{"formula": "tetragonal ZrO2:Mg,Mo (P42/nmc, 3.12% Mg and 3.12% Mo relative to all cations)", "case": "stress-free, one quasi-random Zr30MgMoO64 cell", "xc": "PBEsol", "remark": "not checked against measurements", "computed energy band gap (counting any defect levels) [eV]": 2.4}
{"formula": "the gas-phase dissociation Cu(NEtMe)⁺ → Cu⁺ + NEtMe", "xc": "ωB97M-V//ωB97X-D3(BJ)", "remark": "not checked against measurements", "energy change on dissociation at 0 K [eV]": 3.00}
{"formula": "SiHF2* → SiF2* + H* on Ni/Si-terminated NiSi(111)", "xc": "rev-vdW-DF2", "d(Si–H) at the transition state for the bond being cleaved [angstrom]": 1.93, "abs(ν_imag) at the TS, rigid slab [cm^-1]": 145, "net Bader charge of the adsorbate at the transition state [e]": -0.43, "ZPE(TS) − ZPE(reactant state) [eV]": -0.08}
{"formula": "amorphous InGaZnO4 of low density (4.75 g/cm³)", "case": "O atom (bonded to 1 In, 1 Ga and 1 Zn at 1.80 to 2.08 Å), defect-free, quenched sample 4", "xc": "r2SCAN with semicore states", "remark": "such values missed their lab check; a learned potential made the glass", "C_Q (e²qQ/h) of ¹⁷O [MHz]": 4.89}
{"formula": "monolayer MoS2", "case": "etch step ClF3(g) → ClF2 (near the surface, with no covalent bond to it) + F (on 1 S), where the ClF2 is held as an anion (ClF3 breaking its Cl-F bond), 1.40 nm² cell", "xc": "RPBE//r2SCAN+rVV10", "remark": "not checked against measurements", "E_ads of the reactant prior to reaction (more negative = stronger binding) [eV]": 0.07, "reaction energy ΔEr from the isolated reactants to the product [eV]": 0.18}
{"formula": "α-quartz SiO2", "sg": "P3221", "case": "S on O's site, charge +1, spin 1/2, about C1 symmetry", "xc": "PBEsol on HSE06 geometries", "spin population summed over all O atoms [electrons]": 0.29, "spin population summed over all S atoms [electrons]": 0.71, "spin population summed over all Si atoms [electrons]": 0.00}
{"formula": "NH3 adsorbed on hydroxylated monoclinic HfO2(001) with 7.6 × 10¹⁴ bridging OH per cm²", "case": "coverage 0.95 per nm², intact", "xc": "ωB97M-V//r2SCAN+rVV10", "remark": "not checked against measurements", "E_ads (negative for stable adsorption) [eV]": -1.17}
{"formula": "Al/P co-substituted anatase TiO2 with 1 Al and 1 P on the Ti sublattice per 16 f.u.", "case": "lowest arrangement found, stress-free, space group P1, the ideal anatase cell's axes a ≤ b", "xc": "r2SCAN+rVV10", "remark": "not checked against measurements", "lattice parameter a [angstrom]": 3.714, "unit-cell dimension b [angstrom]": 3.795, "c [angstrom]": 9.618, "volume per formula unit [Å³]": 33.89, "maximum deviation of the cell angles from 90° [°]": 0.3}
{"formula": "isolated W adatom at the B-type step (triangular microfacet) on Pt(111)", "xc": "transition-state theory on r2SCAN+rVV10 with PBEsol's prefactor", "remark": "this method missed its lab check on barriers; the adatom is metastable, as it's lower once it enters or rearranges the surface; the slab's magnetism may be an artefact", "hop frequency per pathway on the terrace at 25 °C [s⁻¹]": 7.1e+06, "hop frequency per pathway on the terrace at 100 °C [s⁻¹]": 1e+08, "hop frequency per pathway on the terrace at 250 °C [s⁻¹]": 2.1e+09, "hop frequency per pathway on the terrace at 400 °C [s⁻¹]": 1.2e+10}
{"formula": "one Cr atom on free-standing monolayer 1H-WS2 with two neighbouring S vacancies in the upper face", "xc": "HSE06+rVV10 on r2SCAN+rVV10 geometries", "remark": "not checked against measurements; assumes that the spin changes freely", "penetration barrier from above, relative to the landing site [eV]": 4.50, "activation energy for passing through the sheet from below, starting from the landing site [eV]": 3.30}
{"formula": "gas-phase electron-impact dissociative ionization e + CrOCl3 → CrCl3⁺ + O + 2e", "xc": "PBE0-D3(BJ)//ωB97X-D3(BJ)", "remark": "not checked against measurements", "thermochemical threshold Eth(0 K) [eV]": 13.89}
{"formula": "Al8Mo3", "sg": "C2/m", "case": "r2SCAN structure, axes b < a < c", "xc": "LAK", "remark": "its Fermi surface is small, so slight doping could change this greatly; it has a gap, or nearly one, in some functional, so may be no metal", "ρλ product (constant mean free path, from the direction-averaged conductivity) [×10⁻¹⁶ Ω m²]": 492}
{"formula": "O vacancy near the interface of a-Al2O3 on In2O3(001) in the bixbyite (Ia-3) structure", "case": "7.3 Å into the bixbyite In2O3 from interface 1, at a site bonded to 4 In", "xc": "TASK", "remark": "one site in one model; shallow levels aren't counted", "most stable charge state for EF at the bixbyite In2O3 VBM [e]": 2, "net charge of the most stable defect state when EF coincides with EC of bixbyite In2O3 [e]": 0.00}
{"formula": "neutral H atom interacting with a neutral Zn atom in vacuum", "case": "lowest electronic state found, head-on collision, by centre-of-mass energy", "xc": "scalar-relativistic PBE0", "remark": "not checked against measurements", "distance of closest approach at 1000 eV [angstrom]": 0.1608, "distance of closest approach at 3000 eV [angstrom]": 0.0813}
{"formula": "Al at the Ir(111)/β-Si3N4(0001) coincidence interface", "case": "one solute atom per 1.60 nm², matched at 25:3 surface cells, rotated by 30°, Si3N4 strained by 3.2% and 3.2%", "xc": "r2SCAN", "remark": "not checked against measurements; an idealized interface, with no sites tried inside the Si3N4; may not be fully relaxed", "E_seg^FS, solute from a bulk substitutional site in Ir to the Ir fracture surface (negative = binding) [eV]": -0.42}
{"formula": "bare ZrN(100) surface", "case": "surface Zr atom (bonded to 5 N; 0.1 Å below the surface's top heavy atom; one of 13 alike)", "xc": "RPBE ΔSCF on r2SCAN+rVV10 geometries", "remark": "its lab check passed, but had no case like this; its calibration, in a metal, may not carry over", "Zr 3d5/2 binding energy (referenced to the Fermi level, calibrated to one measured line) [eV]": 179.78}
{"formula": "gaseous WCl2Br2", "case": "name: dibromodichlorotungsten", "xc": "PBE0-D3(BJ)//ωB97X-D3(BJ)", "remark": "the singlet is spin-contaminated, so the true gap is probably about twice this", "electronic energy difference (singlet minus triplet) [eV]": 0.33}
{"formula": "H at an interstitial site in amorphous Ga-Zn oxide (Ga:Zn = 1:5 at. ratio)", "case": "150-atom sample no. 7", "xc": "HISS + transition-state theory with r2SCAN prefactors", "remark": "a learned potential made the glass; the activation energy is too high, to judge by measurements", "log10 D_eff [cm²/s] (T = 300 °C, EF = CBM, trapping at q = -1)": -14.3, "log10 D_eff [cm²/s] (T = 400 °C, EF = CBM, trapping at q = -1)": -12.3}
{"formula": "amorphous In-Ga-Zn-O (In:Ga:Zn = 5:1:3)", "case": "O atom (bonded to 2 In and 2 Zn; 3.08 Å from the defect) at interstitial H (charge -1; as H on metal; nearest metals In at 1.8 Å, In at 2.1 Å, Zn at 2.3 Å, In at 3.2 Å and In at 3.3 Å)", "xc": "r2SCAN", "remark": "such values missed their lab check; a learned potential made the glass; usually not the lowest form at this charge; includes a lasting rearrangement of the glass", "C_Q (e²qQ/h) of ¹⁷O [MHz]": 1.32, "electric field gradient asymmetry parameter": 0.53}
{"formula": "gas-phase dissociative ionization e⁻ + TaF4(SMe) → TaF4 + SMe⁺ + 2 e⁻", "xc": "r2SCAN-D4//ωB97X-D3(BJ)", "remark": "not checked against measurements", "thermochemical threshold Eth(0 K) [eV]": 12.38}
{"formula": "SiGe (F-43m) with Bi replacing 1.56% of the Ge atoms (3.7×10²⁰ cm⁻³)", "case": "ordered alloy, periodic array of neutral dopants, at the undoped r2SCAN lattice, no spin-orbit coupling", "xc": "LAK on r2SCAN geometries", "remark": "not checked against measurements", "L-valley energy relative to the conduction band minimum in the undoped host [eV]": 0.451, "doping-induced shift of the L valley relative to the conduction band edge [eV]": 0.000}
{"formula": "elementary step (CH3)2NNH2* + * → CH3N(CH2)NH2* + H* on Mo(110)", "xc": "harmonic transition-state theory on optB88-vdW//rev-vdW-DF2", "remark": "the same calculation in rev-vdW-DF2 missed its lab check on barriers", "log10(kf/s⁻¹) at 200 °C": 7.9, "log10(kf/s⁻¹) at 300 °C": 8.7, "log10(kf/s⁻¹) at 400 °C": 9.3, "log₁₀(k_−1/s⁻¹), reverse step, per site with θ = 1 for each reacting adsorbate, T = 300 °C": 1.6, "log10 of the reactive sticking probability at 300 °C": 0.0}
{"formula": "the reaction Ru(chd)(CO)3* + O* → Ru(cyclo[CH2CHCHCHCHCH])(CO)3* + OH* on Ru(0001)", "case": "chd: 1,3-cyclohexadiene", "xc": "optB88-vdW//rev-vdW-DF2", "remark": "this method puts whole depositions too far uphill", "ΔE_rxn (species adsorbed separately) [eV]": 0.43}
{"formula": "normal Zn-O bond near the interface of a-HfO2 on a-InGaZnO4", "case": "0.4 Å into the amorphous HfO2 from interface 1, total charge 0, reaction: Zn-O + H2O → Zn-OH + H-O", "xc": "HSE06 + transition-state theory with a kT/h prefactor", "remark": "one path at one site in one model; not checked against measurements", "decadic logarithm of the forward rate constant in 1/s, corrected for zero-point energy, at 125 °C": -3.3, "decadic logarithm of the forward rate constant in 1/s, corrected for zero-point energy, at 400 °C": 3.6, "log10 of the reverse-reaction rate per second with zero-point vibrational energy correction, 125 °C": -6.4, "log10 of the reverse-reaction rate per second with zero-point vibrational energy correction, 400 °C": 1.7}
{"formula": "ionizing collision of an electron with a free RuOCl3 molecule producing RuOCl2 + Cl⁺ + 2e", "xc": "PBE0-D3(BJ)//ωB97X-D3(BJ)", "remark": "not checked against measurements; a ground state's spin is unsure", "thermochemical threshold Eth(0 K) [eV]": 15.37}
{"formula": "AlH3(NMe3) adsorbed on bare Ir(111)", "case": "coverage 0.98 per nm², intact", "xc": "r2SCAN+rVV10", "remark": "at best metastable, as a reacted form is lower in r2SCAN+rVV10", "Q_Bader(adsorbate), net [e]": 0.06, "ΔΦ [eV]": 0.89}
{"formula": "Si_ad on free-standing ML 2H-MoTe2", "xc": "dielectric-dependent range-separated hybrid r2SCAN", "remark": "the same atoms are lower as another defect; such values missed their lab check", "(2+/+) charge transition level above the VBM [eV]": 0.47, "(2+/+) charge transition level below the CBM [eV]": 1.43, "ε(+2/+1) vs. vacuum [eV]": -4.92, "(+/0) charge transition level above the VBM [eV]": 0.83, "(+/0) charge transition level below the CBM [eV]": 1.07, "ε(+1/0) vs. vacuum [eV]": -4.56}
{"formula": "Nb2AlC MAX phase", "sg": "P63/mmc", "case": "r2SCAN structure", "xc": "r2SCAN + spin-orbit coupling + Boltzmann transport with a constant mean free path", "remark": "the same calculation in r2SCAN missed its lab check; so anisotropic that a polycrystal's value can lie far from the mean", "Hall carrier density at 295 K from the absolute value of the average Hall coefficient [×10²² cm⁻³]": 2.45, "Hall mobility per nanometre of carrier mean free path (T = 295 K) [cm2/V·s]": 1.91}
{"formula": "pseudomorphic Mo on Rh(110)", "xc": "rev-vdW-DF2", "remark": "the same calculation in r2SCAN+rVV10 missed its lab check on wetting", "layer 1 addition energy per atom, relative to the equilibrium bulk metal (negative: wets) [eV]": 0.07, "incremental formation energy per atom of layer 2 vs. unstrained bulk metal [eV]": 0.28, "incremental formation energy per atom of layer 3 vs. unstrained bulk metal [eV]": 0.30, "Δγ = (EML/sub − E_sub − N E_bulk)/A [J m-2]": 0.10, "adsorption energy per atom of the first monolayer, free-atom reference (positive = exothermic) [eV]": 6.69, "energy change per atom on swapping the first monolayer with the substrate's outermost layer [eV]": -0.70}
{"formula": "gaseous PHF", "case": "name: fluorohydridophosphorus", "xc": "ωB97X-D3(BJ)", "P–H distance [angstrom]": 1.427, "P–F distance [angstrom]": 1.605, "fluorine–phosphorus–hydrogen angle [°]": 96}
{"formula": "H loss from cyclo[CH2CH2CH2CH2CH2CH2]* to the surface, giving cyclo[CH2CH2CH2CH2CH2CH]* + H*, on Cu(111)", "xc": "harmonic transition-state theory on rev-vdW-DF2", "remark": "this method missed its lab check on barriers", "log10(kf/s⁻¹) at 200 °C": -1.6, "log10(kf/s⁻¹) at 300 °C": 0.8, "log10(kf/s⁻¹) at 400 °C": 2.5, "log₁₀(k_−1/s⁻¹), reverse step, per site with θ = 1 for each reacting adsorbate, T = 300 °C": 9.0, "log10 of the reactive sticking probability at 300 °C": -10.0}
{"formula": "Si(100)-(2×1), with one Cl on each dimer atom", "case": "surface Si atom (bonded to 4 Si; 3.2 Å below the surface's top heavy atom; one of 8 alike)", "xc": "PBEsol ΔSCF on r2SCAN+rVV10 geometries", "EB(Si 2p3/2) (E_vac = 0, calibrated to one experimental line) [eV]": 104.94, "Si 2p3/2 core-level shift with respect to the substrate line [eV]": -0.07}